Computed values

Crystal	Symmetry	Case	Theory	Remark	Surface energy [J/m²]
MgRh2Ni	I-4m2, #119	(1 0 0) face, 7.5 Å film	OFR2	doubtful: it includes the strain energy of another functional's geometry	1.9
MnAl5	P6_322, #182	(10-10) face, 12.4 Å film	PET-OMat-S (machine-learned potential)	-	1.4
Na5InO4	Pmmn, #59	(0 0 1) face, 10.9 Å film	HSE06	-	0.8
Mo3Al8	C2/m	(100) surface, 9.0 Å film	PET-MAD-S 1.6 (machine-learned potential)	-	2.4
AgAlO2	Pna21	(100) surface, 10.7 Å film	r2SCAN	-	1.3
SrAuP	Cmc2_1, #36	(1 0 0) face, 12.0 Å film	PBEsol+D3(BJ)	doubtful: it includes the strain energy of another functional's geometry	0.8
CaPtH4	Immm, #71	(1 0 0) face, 9.6 Å film	LDA	doubtful: it includes the strain energy of another functional's geometry	0.8
Zr5Cu2Al	I4/mmm, #139	(1 0 0) face, 10.7 Å film	PBEsol	-	1.8
La2O	P4/mmm	(110) surface, 5.1 Å film	r2SCAN	-	0.7
LiZrPtGa	F-43m, #216	(1 1 0) face, 8.9 Å film	r²SCAN+rVV10	-	1.9
Sc2ZrPd	P4/mmm, #123	(1 1 0) face, 7.0 Å film	r2SCAN	-	1.4
Na3ScF6	P2_1/c, #14	(0 0 1) face, 12.2 Å film	PET-MAD-S 1.6 (machine-learned potential)	-	0.5